ωB97M-V/SMD//B3LYP-D4 with no outer waters predicts that [Ga(C2H3N)(H2O)5]³⁺ in aqueous solution (octahedral, singlet, ligand bound by 1 N; ligand, in any protonation state: acetonitrile) has a Ga charge in Knizia's intrinsic atomic orbital scheme of 1.40 e, an intrinsic atomic orbital charge on the acetonitrile ligand of 0.32 e, an average H2O ligand charge (IAO) of 0.25 e and a charge of the most positive hydrogen atom in the intrinsic atomic orbital basis of 0.459 e. ωB97M-V/SMD//B3LYP-D4 with no outer waters gives [Ga(C6H4O2)(H2O)4]⁺ in aqueous solution (octahedral, singlet, ligand bound by 2 phenolic O; ligand, in any protonation state: catecholate) a Ga charge in Knizia's intrinsic atomic orbital scheme of 1.34 e, an intrinsic atomic orbital charge on the catecholate ligand of -1.24 e, an average H2O ligand charge (IAO) of 0.23 e and a charge of the most positive hydrogen atom in the intrinsic atomic orbital basis of 0.451 e. ωB97M-V/SMD//B3LYP-D4 with no outer waters predicts that the [Ga(C6H5O)(H2O)5]²⁺ complex in water (octahedral, singlet, ligand bound by 1 phenolic O; ligand, in any protonation state: phenolate) has a Ga charge in Knizia's intrinsic atomic orbital scheme of 1.38 e, an intrinsic atomic orbital charge on the phenolate ligand of -0.58 e, an average H2O ligand charge (IAO) of 0.24 e and a charge of the most positive hydrogen atom in the intrinsic atomic orbital basis of 0.453 e. ωB97M-V/SMD//B3LYP-D4 with no outer waters gives the [GaI(H2O)5]²⁺ complex in water (singlet state, octahedral geometry) a Ga charge in Knizia's intrinsic atomic orbital scheme of 1.11 e, a Knizia IAO charge on the ligated I atom of -0.32 e, an average H2O ligand charge (IAO) of 0.24 e and a charge of the most positive hydrogen atom in the intrinsic atomic orbital basis of 0.454 e. ωB97M-V/SMD//B3LYP-D4 with no outer waters gives aqueous [GaCl2(OH)(H2O)2] (trigonal bipyramidal, singlet) a Ga charge in Knizia's intrinsic atomic orbital scheme of 1.05 e, a mean IAO partial charge on the Cl ligands of -0.45 e, an IAO fragment charge of the hydroxido ligand of -0.54 e, an average H2O ligand charge (IAO) of 0.19 e and a charge of the most positive hydrogen atom in the intrinsic atomic orbital basis of 0.440 e. ωB97M-V/SMD//B3LYP-D4 with no outer waters gives [Ga(C2O4)2(H2O)2]− in water (octahedral, singlet, ligand bound by 4 carboxyl O; ligand, in any protonation state: oxalate) a Ga charge in Knizia's intrinsic atomic orbital scheme of 1.34 e, a mean intrinsic atomic orbital charge per oxalate ligand of -1.39 e, an average H2O ligand charge (IAO) of 0.22 e and a charge of the most positive hydrogen atom in the intrinsic atomic orbital basis of 0.448 e. ωB97M-V/SMD//B3LYP-D4 with no outer waters gives the [GaCl(H2O)5]²⁺ complex in water (singlet state, octahedral geometry) a Ga charge in Knizia's intrinsic atomic orbital scheme of 1.24 e, a Knizia IAO charge on the ligated Cl atom of -0.45 e, an average H2O ligand charge (IAO) of 0.24 e and a charge of the most positive hydrogen atom in the intrinsic atomic orbital basis of 0.455 e. ωB97M-V/SMD//B3LYP-D4 with no outer waters predicts that aqueous [Ga(C3H4N2)(OH)(H2O)4]²⁺ (octahedral, singlet, ligand bound by 1 ring N, protonated at ring N; ligand, in any protonation state: imidazole) has a Ga charge in Knizia's intrinsic atomic orbital scheme of 1.32 e, an intrinsic atomic orbital charge on the imidazole ligand of 0.36 e, an average H2O ligand charge (IAO) of 0.22 e, an IAO fragment charge of the hydroxido ligand of -0.55 e and a charge of the most positive hydrogen atom in the intrinsic atomic orbital basis of 0.446 e. ωB97M-V/SMD//B3LYP-D4 with no outer waters predicts that aqueous [Ga(H2PO4)(OH)(H2O)4]⁺ (octahedral, singlet, ligand bound by 1 phosphoryl O, protonated at phosphoryl O ×2; ligand, in any protonation state: phosphate) has a Ga charge in Knizia's intrinsic atomic orbital scheme of 1.34 e, a sum of IAO partial charges over the atoms of the H2PO4 ligand of -0.57 e, an average H2O ligand charge (IAO) of 0.20 e, an IAO fragment charge of the hydroxido ligand of -0.56 e and a charge of the most positive hydrogen atom in the intrinsic atomic orbital basis of 0.444 e. ωB97M-V/SMD//B3LYP-D4 with no outer waters gives aqueous [Ga(NH3)3(OH)(H2O)2]²⁺ (octahedral, singlet) a Ga charge in Knizia's intrinsic atomic orbital scheme of 1.30 e, an IAO fragment charge averaged over the NH3 ligands of 0.29 e, an average H2O ligand charge (IAO) of 0.19 e, an IAO fragment charge of the hydroxido ligand of -0.57 e and a charge of the most positive hydrogen atom in the intrinsic atomic orbital basis of 0.438 e. ωB97M-V/SMD//B3LYP-D4 with no outer waters predicts that [GaCl3(OH)]− in water (tetrahedral geometry, singlet state) has a Ga charge in Knizia's intrinsic atomic orbital scheme of 0.92 e, a mean IAO partial charge on the Cl ligands of -0.46 e, an IAO fragment charge of the hydroxido ligand of -0.55 e and a charge of the most positive hydrogen atom in the intrinsic atomic orbital basis of 0.395 e. ωB97M-V/SMD//B3LYP-D4 with no outer waters predicts that [Ga(NH2OH)(H2O)5]³⁺ in aqueous solution (octahedral, singlet, ligand bound by 1 O on N, protonated at amine N; ligand, in any protonation state: hydroxylamine) has a Ga charge in Knizia's intrinsic atomic orbital scheme of 1.40 e, a sum of IAO partial charges over the atoms of the NH2OH ligand of 0.35 e, an average H2O ligand charge (IAO) of 0.25 e and a charge of the most positive hydrogen atom in the intrinsic atomic orbital basis of 0.457 e. ωB97M-V/SMD//B3LYP-D4 with no outer waters predicts that aqueous [Ga(C3H10N2)(H2O)4]³⁺ (octahedral, singlet, ligand bound by 2 amine N; ligand, in any protonation state: 1,3-diaminopropane) has a Ga charge in Knizia's intrinsic atomic orbital scheme of 1.34 e, an intrinsic atomic orbital charge on the 1,3-diaminopropane ligand of 0.69 e, an average H2O ligand charge (IAO) of 0.24 e and a charge of the most positive hydrogen atom in the intrinsic atomic orbital basis of 0.453 e. ωB97M-V/SMD//B3LYP-D4 with no outer waters predicts that [Ga(NH3)5(H2O)]³⁺ in aqueous solution (singlet state, octahedral geometry) has a Ga charge in Knizia's intrinsic atomic orbital scheme of 1.28 e, an IAO fragment charge averaged over the NH3 ligands of 0.30 e, an IAO charge on the water ligand of 0.21 e and a charge of the most positive hydrogen atom in the intrinsic atomic orbital basis of 0.442 e.